{"compound": "ordered GaTe0.75Se0.25(0001) surface", "space_group": "P63/mmc, #194", "method": "r2SCAN+rVV10", "E_surf [J/m²]": 0.1}
{"compound": "Ge2SiO6", "space_group": "Ibam", "method": "r2SCAN meta-GGA", "density ρ [g cm⁻³]": 3.30, "energy relative to the most stable decomposition products [meV per atom]": 76, "cohesive energy (E_coh) [eV/atom]": 5.42}
{"compound": "Pd4SnSb3(101) surface", "space_group": "Imm2, #44", "method": "r2SCAN meta-GGA", "E_surf [J/m²]": 0.8}
{"compound": "BiCu16Zn7GaGe7S32", "space_group": "P1, #1", "method": "r2SCANh", "net spin moment [μB per atom]": 0.0}